Simulation summary

According to PBEsol, a supported Re_3 cluster on bare RuAl(110) (most stable structure located, not reacted with the substrate) (remark: the same calculation in r2SCAN+rVV10 missed its lab check) has a per-atom dissociation energy of the supported cluster into isolated adatoms of 0.39 eV, a reaction energy for cluster(N) → cluster(N−1) + isolated adatom, all adsorbed of 0.47 eV, an energy per metal atom referenced to the bulk phase of the metal of 1.88 eV and a cohesive energy per atom of the adsorbed cluster, including its bonding to the surface, vs. free atoms (positive = bound) of 6.90 eV.
At the PBEsol level, Co3 adsorbed on clean wurtzite ZnO(101̄0) (most stable structure located, not reacted with the substrate) (remark: the same calculation in r2SCAN+rVV10 missed its lab check; rests on an intact structure that is metastable against reacting with the surface) shows a per-atom dissociation energy of the supported cluster into isolated adatoms of 0.70 eV, a reaction energy for cluster(N) → cluster(N−1) + isolated adatom, all adsorbed of 1.30 eV, an energy per metal atom referenced to the bulk phase of the metal of 2.08 eV and a cohesive energy per atom of the adsorbed cluster, including its bonding to the surface, vs. free atoms (positive = bound) of 3.74 eV.
At the r2SCAN+rVV10 level, 5-atom niobium cluster on the (100) surface of copper (most stable structure located, not reacted with the substrate) (remark: this method missed its lab check) shows a per-atom dissociation energy of the supported cluster into isolated adatoms of 1.65 eV, a reaction energy for cluster(N) → cluster(N−1) + isolated adatom, all adsorbed of 1.37 eV, an energy per metal atom referenced to the bulk phase of the metal of 1.39 eV, a cohesive energy per atom of the adsorbed cluster, including its bonding to the surface, vs. free atoms (positive = bound) of 5.37 eV and a fragmentation energy into adsorbed clusters of 3 and 2 atoms of 1.80 eV.
At the rev-vdW-DF2 level, a cluster of 3 W atoms on the clean rutile TiO₂(110) surface (most stable structure located, not reacted with the substrate) (remark: the same calculation in r2SCAN+rVV10 missed its lab check; rests on an intact structure that is metastable against reacting with the surface; depends on the slab's thickness) shows a per-atom dissociation energy of the supported cluster into isolated adatoms of 1.24 eV, a reaction energy for cluster(N) → cluster(N−1) + isolated adatom, all adsorbed of 2.14 eV, an energy per metal atom referenced to the bulk phase of the metal of 2.99 eV and a cohesive energy per atom of the adsorbed cluster, including its bonding to the surface, vs. free atoms (positive = bound) of 5.74 eV.
At the r2SCAN+rVV10 level, a supported Re_2 cluster on bare RuO₂(110) (lowest-energy isomer located, incl. any surface reaction) (remark: this method missed its lab check; it reacts with the surface, and a lower structure may well be missing; the slab's magnetism may be an artefact) shows a per-atom dissociation energy of the supported cluster into isolated adatoms of 0.13 eV, an energy per metal atom referenced to the bulk phase of the metal of 0.99 eV and a cohesive energy per atom of the adsorbed cluster, including its bonding to the surface, vs. free atoms (positive = bound) of 6.97 eV.
According to rev-vdW-DF2, Au_3 on Si(111) terminated with 1 ML CH₃, counted as one CH₃ per top Si atom (most stable structure located, not reacted with the substrate) (remark: the same calculation in r2SCAN+rVV10 missed its lab check; may include a change of the surface itself; an atom lies within the surface; includes the cost of raising sunken adatoms to the surface; the intact adatom is only metastable; rests on an intact structure that is metastable against reacting with the surface) has a per-atom dissociation energy of the supported cluster into isolated adatoms of 1.12 eV and a reaction energy for cluster(N) → cluster(N−1) + isolated adatom, all adsorbed of 1.21 eV.
At the PBEsol level, a 6-atom Bi cluster on W(110), with half a layer of O in threefold hollows (2×1) (lowest form found, unreacted with the surface) (remark: the same calculation in r2SCAN+rVV10 missed its lab check; the flat form isn't level) shows a per-atom dissociation energy of the supported cluster into isolated adatoms of -0.18 eV, a reaction energy for cluster(N) → cluster(N−1) + isolated adatom, all adsorbed of 0.06 eV, a cohesive energy per atom of the adsorbed cluster, including its bonding to the surface, vs. free atoms (positive = bound) of 3.17 eV and a fragmentation energy into adsorbed clusters of 3 and 3 atoms of -0.91 eV.
According to PBEsol, a supported Pd_2 cluster on bare ZrN(100) (most stable structure located, not reacted with the substrate) (remark: the same calculation in r2SCAN+rVV10 missed its lab check) has a per-atom dissociation energy of the supported cluster into isolated adatoms of 0.35 eV, a reaction energy for cluster(N) → cluster(N−1) + isolated adatom, all adsorbed of 0.70 eV, an energy per metal atom referenced to the bulk phase of the metal of 0.76 eV and a cohesive energy per atom of the adsorbed cluster, including its bonding to the surface, vs. free atoms (positive = bound) of 3.69 eV.
At the r2SCAN+rVV10 level, Fe_3 on Ru(0001) with 1 ML of H in fcc hollows (lowest-energy isomer located, incl. any surface reaction) (remark: this method missed its lab check; it reacts with the surface, and a lower structure may well be missing) shows a per-atom dissociation energy of the supported cluster into isolated adatoms of 0.74 eV, an energy per metal atom referenced to the bulk phase of the metal of 0.84 eV and a cohesive energy per atom of the adsorbed cluster, including its bonding to the surface, vs. free atoms (positive = bound) of 4.04 eV.
At the r2SCAN+rVV10 level, a supported Al_4 cluster on bare TaC(100) (most stable structure located, not reacted with the substrate) (remark: this method missed its lab check) shows a per-atom dissociation energy of the supported cluster into isolated adatoms of 0.32 eV, a reaction energy for cluster(N) → cluster(N−1) + isolated adatom, all adsorbed of 0.49 eV, an energy per metal atom referenced to the bulk phase of the metal of 0.07 eV, a cohesive energy per atom of the adsorbed cluster, including its bonding to the surface, vs. free atoms (positive = bound) of 3.67 eV and a fragmentation energy into adsorbed clusters of 2 and 2 atoms of 0.22 eV.
At the r2SCAN+rVV10 level, a 6-atom Zn cluster on Mo(110) (lowest form found, unreacted with the surface) (remark: this method missed its lab check) shows a per-atom dissociation energy of the supported cluster into isolated adatoms of 0.26 eV, a reaction energy for cluster(N) → cluster(N−1) + isolated adatom, all adsorbed of 0.36 eV, an energy per metal atom referenced to the bulk phase of the metal of -0.49 eV, a cohesive energy per atom of the adsorbed cluster, including its bonding to the surface, vs. free atoms (positive = bound) of 2.17 eV, a fragmentation energy into adsorbed clusters of 4 and 2 atoms of 0.54 eV and a fragmentation energy into adsorbed clusters of 3 and 3 atoms of 0.55 eV.
According to HSE06+D3(BJ)//r2SCAN+rVV10, a cluster of 6 Nb atoms on a WS₂ monolayer (most stable structure located, not reacted with the substrate) (remark: the same calculation in r2SCAN+rVV10 missed its lab check; the intact adatom is only metastable) has a per-atom dissociation energy of the supported cluster into isolated adatoms of 2.24 eV.